Simulation summary

With DFT (r2SCAN), we obtain for MnCo2In4 (P4/mmm, tetragonal) a bulk elastic modulus of 83 GPa.